{"compound": "interstitial H near the interface of amorphous SiO2 on amorphous InGaZnO4", "system": "4.0 Å into the amorphous InGaZnO4 from interface 2, bonded to 1 O at charge +1, bonded to 1 Ga at charge -1", "method": "HISS", "remark": "one site in one model; one charge is only metastable; its depth differs with its charge; the same calculation in HSE06 missed its lab check", "thermodynamic transition level ε(+1/0) relative to the valence band maximum of amorphous InGaZnO4 [eV]": 6.58}